Relaxed structures from a DFT study of CH2C(C)CH2 adsorbed on Al-terminated NiAl(100)

They can include metastable forms and reference structures, such as a clean host or a free molecule. Learned potentials proposed many of the starting structures, and made any amorphous part.

A slab (Al48C4H4Ni36), relaxed in rev-vdW-DF2 with the first 48 atoms held:
92
Lattice="10.3862 0 0 -3.9947 9.5872 0 0 0 25" pbc="T T F"
Al 1.997 0.4 6
Al 5.992 1.198 6
Al -0.399 1.997 6
Al 3.595 2.796 6
Al 7.59 3.595 6
Al 1.198 4.394 6
Al 5.193 5.193 6
Al -1.198 5.992 6
Al 2.796 6.791 6
Al 6.791 7.59 6
Al 0.399 8.389 6
Al 4.394 9.188 6
Ni 0 0 7.44
Ni 3.995 0.799 7.44
Ni 7.989 1.598 7.44
Ni 1.598 2.397 7.44
Ni 5.593 3.196 7.44
Ni -0.799 3.995 7.44
Ni 3.196 4.794 7.44
Ni 7.19 5.593 7.44
Ni 0.799 6.392 7.44
Ni 4.794 7.19 7.44
Ni -1.598 7.989 7.44
Ni 2.397 8.788 7.44
Al 1.997 0.4 8.881
Al 5.992 1.198 8.881
Al -0.399 1.997 8.881
Al 3.595 2.796 8.881
Al 7.59 3.595 8.881
Al 1.198 4.394 8.881
Al 5.193 5.193 8.881
Al -1.198 5.992 8.881
Al 2.796 6.791 8.881
Al 6.791 7.59 8.881
Al 0.399 8.389 8.881
Al 4.394 9.188 8.881
Ni 0 0 10.321
Ni 3.995 0.799 10.321
Ni 7.989 1.598 10.321
Ni 1.598 2.397 10.321
Ni 5.593 3.196 10.321
Ni -0.799 3.995 10.321
Ni 3.196 4.794 10.321
Ni 7.19 5.593 10.321
Ni 0.799 6.392 10.321
Ni 4.794 7.19 10.321
Ni -1.598 7.989 10.321
Ni 2.397 8.788 10.321
Al 6.802 7.591 11.736
Al 4.391 9.199 11.736
Al 2.01 0.421 11.786
Al 5.997 1.2 11.771
Al -0.384 2.017 11.786
Al 3.607 2.794 11.786
Al 7.599 3.593 11.778
Al 1.192 4.404 11.786
Al 5.175 5.165 11.753
Al -1.199 5.998 11.771
Al 2.778 6.763 11.753
Al 0.394 8.396 11.778
Ni 4.781 7.172 13.127
Ni 6.384 9.575 13.14
Ni 1.642 2.463 13.241
Ni 7.156 5.619 13.169
Ni 2.435 8.766 13.169
Ni 3.986 0.814 13.312
Ni 8.025 1.602 13.274
Ni 5.628 3.173 13.265
Ni -0.781 3.992 13.312
Ni 3.16 4.741 13.328
Ni 0.765 6.415 13.265
Ni -1.607 8.024 13.274
Al 6.049 1.137 14.594
Al 7.576 3.638 14.638
Al 5.199 5.232 14.575
Al -1.277 6.021 14.594
Al 2.83 6.811 14.575
Al 6.731 7.602 14.579
Al 0.445 8.392 14.638
Al 4.428 9.137 14.579
Al 1.964 0.346 14.68
Al -0.436 1.946 14.681
Al 3.703 2.802 14.727
Al 1.162 4.496 14.727
C 1.199 1.797 15.744
C 1.866 2.798 16.512
C 3.302 2.688 16.74
C 1.212 4.082 16.741
H 3.636 1.677 17.003
H 0.15 4 17.003
H 3.751 3.457 17.38
H 1.748 4.791 17.381

A slab (Al48C4H4Ni36), relaxed in rev-vdW-DF2 with the first 48 atoms held:
92
Lattice="10.3862 0 0 -3.9947 9.5872 0 0 0 25" pbc="T T F"
Al 1.997 0.4 6
Al 5.992 1.198 6
Al -0.399 1.997 6
Al 3.595 2.796 6
Al 7.59 3.595 6
Al 1.198 4.394 6
Al 5.193 5.193 6
Al -1.198 5.992 6
Al 2.796 6.791 6
Al 6.791 7.59 6
Al 0.399 8.389 6
Al 4.394 9.188 6
Ni 0 0 7.44
Ni 3.995 0.799 7.44
Ni 7.989 1.598 7.44
Ni 1.598 2.397 7.44
Ni 5.593 3.196 7.44
Ni -0.799 3.995 7.44
Ni 3.196 4.794 7.44
Ni 7.19 5.593 7.44
Ni 0.799 6.392 7.44
Ni 4.794 7.19 7.44
Ni -1.598 7.989 7.44
Ni 2.397 8.788 7.44
Al 1.997 0.4 8.881
Al 5.992 1.198 8.881
Al -0.399 1.997 8.881
Al 3.595 2.796 8.881
Al 7.59 3.595 8.881
Al 1.198 4.394 8.881
Al 5.193 5.193 8.881
Al -1.198 5.992 8.881
Al 2.796 6.791 8.881
Al 6.791 7.59 8.881
Al 0.399 8.389 8.881
Al 4.394 9.188 8.881
Ni 0 0 10.321
Ni 3.995 0.799 10.321
Ni 7.989 1.598 10.321
Ni 1.598 2.397 10.321
Ni 5.593 3.196 10.321
Ni -0.799 3.995 10.321
Ni 3.196 4.794 10.321
Ni 7.19 5.593 10.321
Ni 0.799 6.392 10.321
Ni 4.794 7.19 10.321
Ni -1.598 7.989 10.321
Ni 2.397 8.788 10.321
Al 0.389 8.391 11.648
Al 2.817 6.758 11.745
Al 1.983 0.431 11.755
Al 6.009 1.229 11.778
Al -0.426 2.026 11.814
Al 3.63 2.85 11.793
Al 1.206 4.353 11.761
Al 5.213 5.178 11.825
Al -1.217 5.984 11.757
Al 6.725 7.574 11.77
Al 4.464 9.181 11.787
Al 7.564 3.566 11.852
Ni 2.435 8.76 12.981
Ni 3.979 0.837 13.128
Ni 0.799 6.352 13.122
Ni -1.692 8.009 13.128
Ni 0.081 0.115 13.321
Ni 1.62 2.4 13.312
Ni -0.77 4.09 13.309
Ni 3.151 4.853 13.283
Ni 7.279 5.589 13.321
Ni 7.957 1.51 13.385
Ni 4.556 7.027 13.518
Ni 5.738 2.848 13.654
Al 0.321 8.377 14.221
Al 6.713 7.588 14.509
Al 3.589 2.806 14.584
Al 1.235 4.439 14.632
Al 5.247 5.027 14.594
Al 4.473 9.136 14.603
Al -0.387 2.056 14.664
Al 7.707 3.599 14.7
Al 2.099 0.329 14.771
Al -1.15 6.141 14.763
Al 5.944 0.721 14.883
Al 2.489 7.093 14.883
C 1.307 8.557 15.96
C -0.006 8.323 16.468
C -0.553 6.933 16.637
C -1.002 9.431 16.643
H 3.479 0.771 16.98
H 0.22 6.24 17.002
H -1.413 6.914 17.324
H -1.799 9.161 17.352
